Simulation summary

Formula  Space group  Case  Method  Remark  Result
wurtzite CdSe  P63mc  W on Cd's site  r2SCAN+rVV10  -  Bader charge of the W atom (defect charge +2) 1.38 e; Bader charge of the W atom (defect charge +1) 1.23 e
corundum (aluminum(III) oxide)  -  W_Al center  r²SCAN  this charge state isn't settled  Bader charge of the W atom (defect charge +3) 3.20 e; Bader charge of the W atom (defect charge +2) 2.85 e; Bader charge of the W atom (defect charge +1) 2.43 e; Bader charge of the W atom (defect charge 0) 1.93 e; Bader charge of the W atom (defect charge -1) 1.32 e; Bader charge of the W atom (defect charge -2) 0.69 e
In3AlAs4  P-43m, cubic  W_i center, ordered alloy  r2SCAN+rVV10  -  Bader charge of the W atom (defect charge +3) 0.76 e; Bader charge of the W atom (defect charge +1) 0.48 e; Bader charge of the W atom (defect charge 0) 0.08 e
ScAl7N8  Cm  W on Al's site, an ordered alloy, on the 2a site with 4 N neighbours at a mean 1.91 Å  r²SCAN  -  Bader charge of the W atom (defect charge +3) 2.56 e; Bader charge of the W atom (defect charge +2) 2.28 e; Bader charge of the W atom (defect charge +1) 1.97 e; Bader charge of the W atom (defect charge -1) 1.13 e; Bader charge of the W atom (defect charge -2) 0.70 e
rutile titanium(IV) oxide  P42/mnm, tetragonal  W_i center  r²SCAN  the guest may have taken a host atom's site; this charge state isn't settled  Bader charge of the W atom (defect charge +6) 3.20 e; Bader charge of the W atom (defect charge +4) 2.83 e
t-zirconium(IV) oxide  -  W_i center  r²SCAN  this charge state isn't settled  Bader charge of the W atom (defect charge +6) 2.96 e; Bader charge of the W atom (defect charge +5) 2.64 e; Bader charge of the W atom (defect charge +4) 2.35 e; Bader charge of the W atom (defect charge +2) 1.70 e
zinc blende carborundum  -  W_i center  r²SCAN  this charge state isn't settled  Bader charge of the W atom (defect charge +2) 0.66 e
gallium(III) antimonide (GaSb)  -  W_Ga center  r2SCAN+rVV10  -  Bader charge of the W atom (defect charge +1) 0.56 e
zircon-type ZrSiO4  -  W_i center  r²SCAN  this charge state isn't settled  Bader charge of the W atom (defect charge +3) 1.97 e
zinc monoselenide (ZnSe)  -  W_Zn center  r²SCAN  this charge state isn't settled  Bader charge of the W atom (defect charge +1) 1.20 e; Bader charge of the W atom (defect charge 0) 0.96 e
gallium monophosphide (GaP)  -  W_Ga center  r²SCAN  -  Bader charge of the W atom (defect charge +1) 1.16 e; Bader charge of the W atom (defect charge 0) 1.02 e; Bader charge of the W atom (defect charge -1) 0.89 e
hexagonal lanthanum sesquioxide  -  W_La center  r²SCAN  this charge state isn't settled  Bader charge of the W atom (defect charge -2) 1.02 e
wurtzite CdS  P63mc  W on Cd's site  r2SCAN+rVV10  this charge state isn't settled  Bader charge of the W atom (defect charge +1) 1.46 e
CuAu-I GaAlAs2  -  W_Al center, ordered alloy  r²SCAN  -  Bader charge of the W atom (defect charge +1) 1.00 e; Bader charge of the W atom (defect charge 0) 0.88 e; Bader charge of the W atom (defect charge -1) 0.76 e
GaAl7N8  Cm, monoclinic  W_Al center, ordered-alloy cell, site 4b, N coordination number 4, mean interatomic distance to these N atoms 1.89 Å  r²SCAN  this charge state isn't settled  Bader charge of the W atom (defect charge 0) 1.51 e; Bader charge of the W atom (defect charge -1) 1.13 e; Bader charge of the W atom (defect charge -2) 0.68 e
ferroelectric lithium metatantalate  R3c, rhombohedral  W_Li center  r²SCAN  -  Bader charge of the W atom (defect charge +5) 3.17 e; Bader charge of the W atom (defect charge +4) 2.83 e; Bader charge of the W atom (defect charge +3) 2.47 e; Bader charge of the W atom (defect charge +2) 2.09 e; Bader charge of the W atom (defect charge +1) 1.86 e; Bader charge of the W atom (defect charge -1) 1.40 e
indium mononitride (InN)  -  W_In center  r²SCAN  -  Bader charge of the W atom (defect charge +3) 2.49 e
tellurantimony (diantimony tritelluride)  -  W_Sb center  r2SCAN+rVV10  -  Bader charge of the W atom (defect charge 0) 0.86 e
trigonal tellurium  -  W_i center  r2SCAN+rVV10  this charge state isn't settled  Bader charge of the W atom (defect charge +2) 0.77 e; Bader charge of the W atom (defect charge 0) 0.69 e
germanium (Ge)  -  W_Ge center  r²SCAN  -  Bader charge of the W atom (defect charge 0) 0.55 e
hafnium zirconate (HfZrO4)  Cmmm, orthorhombic  W_Hf center  r²SCAN  -  Bader charge of the W atom (defect charge +2) 3.21 e; Bader charge of the W atom (defect charge +1) 2.85 e; Bader charge of the W atom (defect charge 0) 2.49 e; Bader charge of the W atom (defect charge -1) 2.10 e
romarchite (tin(II) oxide)  -  W_i center  r2SCAN+rVV10  -  Bader charge of the W atom (defect charge +1) 1.76 e; Bader charge of the W atom (defect charge 0) 1.65 e
diamond cubic Si  Fd-3m  interstitial W  r²SCAN  may be far off, from a poor partition  Bader charge of the W atom (defect charge +2) 0.28 e; Bader charge of the W atom (defect charge +1) 0.14 e; Bader charge of the W atom (defect charge 0) 0.06 e
cubic diamond (carbon)  -  W_i center  r²SCAN  -  Bader charge of the W atom (defect charge +2) 1.79 e; Bader charge of the W atom (defect charge +1) 1.70 e; Bader charge of the W atom (defect charge 0) 1.57 e; Bader charge of the W atom (defect charge -1) 1.68 e
aluminium arsenide (AlAs)  -  W_i center  r²SCAN  -  Bader charge of the W atom (defect charge +3) 0.38 e; Bader charge of the W atom (defect charge +2) 0.04 e; Bader charge of the W atom (defect charge +1) -0.31 e; Bader charge of the W atom (defect charge 0) -0.66 e
indium monoarsenide (InAs)  -  W_i center  r2SCAN+rVV10  this charge state isn't settled  Bader charge of the W atom (defect charge +3) 0.71 e
GeSi3  P-4m2  W on Si's site, an ordered alloy, on the 1c site with 4 Si neighbours at a mean 2.36 Å  r²SCAN  may be far off, from a poor partition  Bader charge of the W atom (defect charge 0) 0.21 e; Bader charge of the W atom (defect charge -1) 0.10 e
W adatom on a freestanding 2H-MoSe2 monolayer  -  -  HSE06  the same atoms are lower as another defect; such sites, shapes and spins missed their lab check  Bader charge of the W atom (charge -1) 0.79 e